Computed values

B2GP-PLYP-D3(BJ)//ωB97X-D3(BJ) run on the gas-phase dissociative electron attachment e⁻ + InCl2(OMe) → InCl2⁻ + OCH3 (remark: not checked against measurements) finished: thermodynamic threshold (T = 0 K) = -0.47 eV
DD-PBE0 on r2SCAN geometries run on interstitial Al in amorphous SiOCN containing 11% H, +1 charge state, Fermi level at the middle of the gap, averaged over supercells using the most stable site in each (remark: not checked against measurements; the glass is a bond-switching model) finished: solution energy referenced to the isolated Al atom = -3.22 eV
rev-vdW-DF2 run on Sb_Se defect in a free-standing 1T-PtSe2 monolayer (remark: a lower bound, as the guest's own compounds aren't counted; not checked against measurements) finished: E_f(q = 0), Pt-rich, μ_Sb = μ(solid Sb) = 0.52 eV, E_f(q = 0), Se-rich, μ_Sb = μ(solid Sb) = 0.96 eV
r²SCAN run on Mo at the coincidence boundary between Ru (0001) and 3C-SiC (111) terminated by Si, one impurity atom per 0.76 nm², near-coincidence match of 4:3 surface cells, in-plane rotation 30°, misfit accommodated by straining SiC 1.4% and 1.4% (remark: not checked against measurements; an idealized interface, with no sites tried inside the SiC; includes a transfer of charge that parted faces wouldn't have) finished: E_seg,FS (solute, bulk Ru substitutional site to SiC fracture surface, negative if bound) = 1.48 eV
transition-state theory with Eckart tunneling on ωB97M-V//ωB97X-D3(BJ) run on the gas-phase insertion GeH4 + GeH2 → GeH3GeH3 (remark: this method missed its lab check on rates; part of the path wasn't followed, so the barrier may be higher; overstated, as the saddle lies below the reactants; may be far slower at low pressure) finished: log10 of the bimolecular rate constant in cm³/(molecule·s) at 100 °C (high-pressure limit) = -10.4, log10 of the bimolecular rate constant in cm³/(molecule·s) at 200 °C (high-pressure limit) = -10.9, log10 of the bimolecular rate constant in cm³/(molecule·s) at 300 °C (high-pressure limit) = -11.2, log10 of the bimolecular rate constant in cm³/(molecule·s) at 400 °C (high-pressure limit) = -11.3
r2SCAN-D4//ωB97X-D3(BJ) run on gas-phase dissociation InCl2(dmae) → InCl2 + dmae, dmae: 2-dimethylaminoethoxo (remark: not checked against measurements) finished: energy required to break the bond at T = 0 K = 3.57 eV
r2SCAN with HSE06 band edges run on α-trisilicon tetranitride, As at an interstitial site (As(i)) (remark: a lower state may be missing) finished: ZPL (e⁻ capture at q = +1) = 3.38 eV, dFC (electron capture, initial charge state +1) = 1.38 eV, avg. phonon energy (e⁻ capture at q = +1) = 63 meV, lower bound on the electron–phonon coupling strength (Huang–Rhys S) for electron capture at defect charge +1 = 22.0, classical nonradiative multiphonon (NMP) barrier for electron capture in charge state +1 = 0.73 eV, spectral width of the emission at room temperature (e⁻ capture, initial q = +1) = 0.76 eV
DD-PBE0 run on a-InGaZnO (In:Ga:Zn = 2:1:2) with one O atom replaced by N, O site, originally CN = 4 with r(Zn–O) = 1.93, 1.93 Å and r(In–O) = 2.16, 2.22 Å (remark: a learned potential made the glass; not checked against measurements, and a related check on crystals missed; one site in one model) finished: ΔE for filling V_O with ½N2 (q = 0 → -1, EF = E_CBM, negative if favorable) = -0.31 eV, ΔE for filling V_O with ½N2 (q = +2 → -1, EF = E_CBM, negative if favorable) = -1.27 eV
HSE06 ΔSCF on r2SCAN+rVV10 geometries run on (0001)-oriented AlN with three-quarters of a monolayer of fluorine atoms, referenced to the topmost aluminum layer, surface Al atom (bonded to 3 N, and to C of the adsorbate; 1.7 Å below the adsorbate-free surface's top heavy atom) beside reacted AlMe2Cl (split into C2H6Al (on Al and F) and Cl (on Al)), adsorbate coverage of 1.00 per nm² (remark: its lab check passed, but had no case like this; the slab has an unscreened polarization field; the slab's own field lowers the top's lines by roughly 0.55 eV against the substrate's; its calibration, in a metal, may not carry over; other products may be lower) finished: Al 2p3/2 core-electron binding energy (CEBE) from the adsorbate-free substrate's vacuum level on a scale anchored to one measured line = 80.10 eV
HSE06//r2SCAN+rVV10 run on 4H-SiC(0001) with 1 ML of OH atop Si, after OH-to-F exchange at 6.1 sites per nm², 0.98 nm^2 surface supercell (remark: on the hexagonally stacked one of this polytype's two terraces; r2SCAN+rVV10 missed its lab check on level shifts; the starting surface has a lower form) finished: vacuum-level shift ΔE_vac from the unmodified surface, with the slab-interior potential as reference = 0.91 eV
HSE06 run on elemental silicon (Si), B–Fe complex (B(Si)–Fe(i)), charge 0, spin 3/2, about C3v symmetry, nucleus: Si with 1 B at 2.13 Å, 3 Si at 2.37 to 2.47 Å and 1 Fe at 2.56 Å, 2.56 Å from the atom with the most spin, mean of 3 alike (remark: the isotropic part lacks core polarization) finished: ²⁹Si a_iso = -3.30 MHz, ²⁹Si anisotropic HFCC A_aniso (A∥ = A_iso + 2A_aniso) = -1.17 MHz
HSE06 run on O vacancy with 2 Al in place of 2 Hf beside it near the interface of monoclinic HfO2(001) on amorphous SiO2, z = 0.7 Å into m-HfO2, with z = 0 at interface 1 (remark: one site in one model) finished: integrated spin density in charge state -1 = 1 μB, max. Hirshfeld spin per atom (Al, q = -1) = 0.33 μB
PBEsol + Boltzmann transport run on B2 AlOs (remark: the same calculation in r2SCAN missed its lab check) finished: electron-phonon resistivity ρe-ph at T = 295 K = 6.17 μΩ-cm, electron-phonon resistivity ρe-ph at T = 373 K = 7.94 μΩ-cm, electron-phonon resistivity ρe-ph at T = 673 K = 14.6 μΩ-cm
r2SCAN+rVV10 run on fluorinated anatase TiO2(101), with 5.2 terminal F and 5.2 bridging F per nm², etch step *TiF2 + HCl(g) → *TiF2-Cl + H (on 1 F) (HCl splitting its H-Cl bond), 1.16 nm² cell finished: Ti-Cl distance at the transition state (a bond that the reaction forms) = 2.62 Å, scissile Cl–H bond length in the transition structure = 1.43 Å, transition-state imaginary frequency ν‡ (lower limit) = 420 cm-1
r2SCAN+rVV10//rev-vdW-DF2 run on CH2NH2(a) → CH2NH(a) + H(a) on the Ru(10-11) facet (remark: not checked against measurements) finished: energy change of the surface reaction, each species adsorbed on its own = -0.66 eV
PBEsol run on TiSi2 (space group Cmcm), Co on Si's site, the 4c Si site whose nearest neighbor is Si at 2.51 Å (remark: not checked against measurements) finished: formation energy relative to the most stable Co site in the extreme Ti-rich limit, where a native defect has zero formation energy = 0.00 eV, formation energy relative to the most stable Co site in the extreme Si-rich limit, where a native defect has zero formation energy = 0.85 eV, ΔEf relative to the most stable Co site (midpoint chemical potentials) = 0.00 eV
scalar-relativistic r2SCAN run on S + I system (two neutral atoms in free space), lowest state found, positive when the dipole vector (− to +) points toward I finished: dipole moment function μ(R) at R = 0.25 Å = 4.46 D, dipole moment function μ(R) at R = 0.3 Å = 0.79 D, dipole moment function μ(R) at R = 0.35 Å = 4.16 D, dipole moment function μ(R) at R = 0.4 Å = -2.93 D, dipole moment function μ(R) at R = 0.45 Å = -2.68 D, dipole moment function μ(R) at R = 0.5 Å = -3.04 D
LDA run on wurtzite GaN with 12.5% Zn on the cation sublattice compensated by V_N on 4.17% of N sites, no applied stress, one SQS realization with cell contents Ga42Zn6N46 (remark: the same calculation in r2SCAN+rVV10 missed its lab check) finished: ε∞ perpendicular to c = 6.17, ε∞ parallel to c = 6.32
HSE06 run on V_O near the orthorhombic Hf0.5Zr0.5O2(100)/amorphous SiO2 interface, 1.8 Å into the amorphous SiO2 from interface 1, total charge +1, reaction: Si-H-Si → Si-Si + H on a nearby anion (remark: one path at one site in one model; not checked against measurements) finished: activation energy of the forward reaction = 1.67 eV, back-reaction barrier, Eb,rev = 3.54 eV, energy difference between final and initial states, E_f − Ei = -1.87 eV
r2SCAN+rVV10 run on a free-standing (101) film of 6 cation layers cut from tetragonal (P42/nmc) ZrO2, indexed on a 3.6 × 3.6 × 5.2 Å cell, bare, doped with 1 Al for Zr and 1 interstitial H per 45 Å² cell, dopants in the second cation layer (remark: not checked against measurements; the k-mesh can miss a band edge) finished: depth of the valence band maximum below the vacuum level of the face near the dopants = 6.90 eV, far-side ionization potential (IP) = 7.16 eV, electron affinity (EA) at the face closest to the dopants = 2.71 eV, χ (surface far from the dopants) = 2.96 eV, computed electronic band gap (counting any surface states) = 4.19 eV
r2SCAN on r2SCAN+rVV10 geometries run on amorphous InGaZnO4 bearing 6.9 OH groups per square nanometer, surface O atom (bonded to Zn, and to W of the adsorbate; 0.3 Å below the adsorbate-free surface's top heavy atom) beside intact adsorbed WF6, adsorbate coverage of 0.86 per nm² (remark: one small patch, and a learned potential made the glass; the surface is metastable, as it has a lower form; a bond of the surface opens) finished: Q_Bader of O (ground state) = -1.06 e, final-state Bader charge of O, including the core-hole charge = -0.69 e
PBEsol + transition-state theory with r2SCAN vibrations run on Si vacancy on Pt-terminated I4/mmm Pt2Si(101), bulk-truncated surface, most stable termination (remark: the same calculation in r2SCAN missed its lab check on pure metals' adatoms; a lower path may exist; this ideal face wouldn't be stable in equilibrium) finished: base-10 logarithm of the defect diffusion coefficient (cm²/s) parallel to [010] at 300 °C = -19.8, log₁₀ δD (surface mass transport, cm³/s, 100 °C, along [010], stoichiometric) = -62.3, log₁₀ δD (surface mass transport, cm³/s, 300 °C, along [010], stoichiometric) = -43.2, log₁₀ δD (surface mass transport, cm³/s, 400 °C, along [010], stoichiometric) = -37.8
r2SCAN+rVV10//rev-vdW-DF2 run on dissociation step Al(L)I* → Al(L)* + I* (L = N,N'-dimethylacetamidinate) on the Al/Co-terminated CoAl(110) slab, Me-amd: N,N'-dimethylacetamidinate (remark: the same calculation in rev-vdW-DF2 missed its lab check; a bond is so stretched that an adsorbate may be little more than its pieces; the slab's lower magnetic state isn't used) finished: Ea from the adsorbed reactant = 0.18 eV
rev-vdW-DF2 run on CF3CHO_ads on iridium (111) (remark: this method missed its lab check on binding energies) finished: harmonic ΔG_ads at 200 °C, 10 Pa = 0.29 eV, harmonic ΔG_ads at 300 °C, 10 Pa = 0.58 eV, harmonic ΔG_ads at 400 °C, 10 Pa = 0.86 eV